Computed values

r²SCAN gives C1 Ga1 Y3 (Pm-3m) (in the unit cell of Y3PbC) a ⟨dNN⟩ of 2.657 angstrom and a mean Ga-site bond distance (CN = 12) of 3.470 angstrom.

r²SCAN predicts that CdHgS2 (P-4m2) has a G_VRH of 15.74 GPa, a VRH Young's modulus of 43.41 GPa, a C11 of 87.32 GPa, a C12 of 38.37 GPa and a C13 of 53.97 GPa.

PBE+U gives Gd1 Ge2 Ni9 (I41/amd) a cell volume per atom of 12.8 Å^3/atom.

GGA-PBEsol gives C8 Si7 Sn1 (P3m1) a unit-cell edge length a of 3.136 angstrom, a unit-cell parameter c of 20.64 angstrom, a ρ of 3.887 g/cc, a ⟨dNN⟩ of 1.896 angstrom, a distance from silicon to the closest atom in its first coordination shell of 1.848 angstrom and a longest Si bond length in the first coordination shell of 1.915 angstrom.

GGA-PBEsol gives Fe2 Ni1 Pt1 (P2/m) a cell volume per atom of 12.2 Å^3/atom.

GFN1-xTB (tight binding) gives Ge1 N4 Si2 (P21/m) ((001)-plane biaxial strain: +1.5%) an electron band mass of 1.23 m_e.

GGA-PBE gives O8 Ti3 V1 (P-4m2) (uniaxial [001] strain of +1.6%, laterally clamped) a maximum local spin moment of 0.973 Bohr magnetons, a ΔE vs. the undeformed cell of 1.447 meV atom⁻¹ and a uniaxial stress (tension positive) of 2.803 GPa.

GGA-PBEsol predicts that Fe1 Pt3 (P4/mmm) ((001)-plane biaxial strain: +0.5%) has an out-of-plane strain normal to (001) of -0.595 %.

PET-OMat-S+D3(BJ) (machine-learned potential) predicts that Ge1 Mg1 O6 Si1 Zn1 (R3) ((0001) in-plane biaxial strain of +3%, no out-of-plane cell relaxation) has a ΔE vs. the undeformed cell of 26.30 meV atom⁻¹ and a ⟨σ∥⟩ (tension positive) of 13.92 GPa.

GGA-PBE gives Sc4InN5 (R-3m) a cell volume per atom of 11.8 Å^3/atom.

LDA gives PtAu2CoSi4 (Pm) (on the lattice of PtPd2CoSi4) a calculated band gap of 0.00 eV.

rev-vdW-DF2 gives AlBN2 (P-62m) (at 2 GPa) a cell volume per atom of 10.6 Å^3/atom.

GGA-PBEsol gives Al2 Ga1 Gd1 O6 (Cm) a mean Gd-site bond distance (CN = 4) of 2.170 angstrom.

GGA-PBE predicts that O6 Sn1 Sr1 Ti2 (P4/mmm) has an electron band mass of 0.62 m_e.

GGA-PBEsol predicts that Ga2 La1 Lu1 O6 (I-42m) (remark: doubtful: the result may have an error that comes from the set-up or the analysis) has an electron band mass of 0.51 m_e.

MACE-MPA-0 (machine-learned potential) predicts that Ca1 O2 Zn1 (R-3m) has a cell volume per atom of 12.1 Å^3/atom.

RPBE gives Hf1 O5 W1 (Pmn21) (remark: doubtful) a hole effective mass (harmonic mean over directions) of 3.885 m_e.

LDA predicts that As1 Ga2 P1 (Pmm2) has a ρ of 4.893 g/cc and a ⟨dNN⟩ of 2.368 angstrom.

r²SCAN predicts that Ge2 Hf1 O8 Ti1 (Immm) (remark: without LO-TO splitting) has a maximum zone-center phonon frequency (no LO-TO splitting) of 841 cm⁻¹.

When NiAs (niccolite, P63/mmc) is measured, the band gap is 0 eV (metallic, no gap). r²SCAN gives nickel arsenide (NiAs) (Cmc21) a calculated band gap of 0.00 eV.

GGA-PBE predicts that Bi1 Cu1 S2 (Pnma) ((001)-plane biaxial strain: +1.2%) has a hole effective mass (harmonic mean over directions) of 2.721 m_e and a ΔE vs. the undeformed cell of 0.782 meV atom⁻¹.

r²SCAN predicts that Cd2 Mn1 O6 V1 (Cmcm) has a magnetization M of 0.00 μB/atom.

SevenNet-l3i5 (machine-learned potential) predicts that Ge2 Ni1 Pd1 (P21/m) has a lowest zone-center optical phonon frequency (negative if imaginary) of 75.29 cm⁻¹.

LDA predicts that rutile vanadium dioxide (P42/mnm) (-1% axial strain in the [001] direction) has a density of electronic states g(E) within roughly 0.2 eV on either side of the Fermi level of 0.716 states/eV per atom, a DOS spin polarization near EF of 25.86 % and a maximum local spin moment of 0.583 Bohr magnetons.

rev-vdW-DF2 gives Cd1 Ge1 Mg2 O4 (P4mm) (in the unit cell of Mg2CdSnO4) a ⟨dNN⟩ of 2.059 angstrom and a mean Ge-site bond distance (CN = 4) of 2.144 angstrom.

GGA-PBE gives C1 Mo1 N1 Ti1 (R3m) a cell volume per atom of 10.1 Å^3/atom.

PET-OMAD-S+D3(BJ) (machine-learned potential) predicts that Ga1 In1 Se1 Te1 (R3m) has a lowest zone-center optical phonon frequency (negative if imaginary) of 45.08 cm⁻¹.

PBE+D3(BJ) gives As1 Cl2 Fe4 P1 (P4mm) ((001)-plane biaxial strain: +1%) a density of electronic states g(E) within roughly 0.4 eV on either side of the Fermi level of 0.645 states/eV per atom, a DOS spin polarization near EF of -8.90 %, a maximum local spin moment of 2.311 Bohr magnetons, a ΔE vs. the undeformed cell of 1.458 meV atom⁻¹ and a ⟨σ∥⟩ (tension positive) of 1.491 GPa.

LDA predicts that Ir1 Zr2 (I4/mcm) ((001)-plane biaxial strain: +1%) has a cell volume per atom of 19.4 Å^3/atom.

rigid-ion Morse (force field) predicts that Mg1 O3 Zn2 (P3m1) ((0001)-plane biaxial strain: -0.75%) (remark: without LO-TO splitting) has a maximum zone-center phonon frequency (no LO-TO splitting) of 692 cm⁻¹.

r²SCAN predicts that Cd3ZnPbSeTe4 (C222) has a formation enthalpy of -0.50 eV atom⁻¹.

GGA-PBEsol predicts that siderite (ferrous carbonate) (R-3c) ((0001) in-plane biaxial strain of +1.6%, no out-of-plane cell relaxation) has a magnetization M of 0.80 μB/atom.